Computed values

According to MS-PBEl, trigonal Nb1 Se4 Ti1 (P-3m1) (remark: doubtful: it includes the strain energy of another functional's geometry) has a formation energy from the elements of -0.95 eV/atom.